Simulation summary

Task: estimate the HISS result for a near-interfacial V_Si center in a Si3N4-on-Si(001) stack (Si side of interface 1, depth 9.3 Å, site with 4 Si neighbors, E_F = E_VBM of Si, Si reference) (remark: one site in one model; a nearby site is lower; a lower state of another sort isn't counted; not checked against measurements).
Answer: formation energy (charge 0) 4.74 eV

Task: estimate the LC-ωPBE-D3(BJ)/SMD//B3LYP-D4 result for Si–H bond cleavage in Si(SiH3)3-H (Si cluster model) by H2O in aqueous solution (no further explicit solvent waters, etchant at 1 M, direct pathway, no adduct) (remark: this method missed its lab check; the change with temperature is unreliable).
Answer: log10 of the Eyring rate per bond in s⁻¹ (80 °C, in pure water) -16.7 and log10 of the Eyring rate per bond in s⁻¹ (160 °C, in pure water) -12.0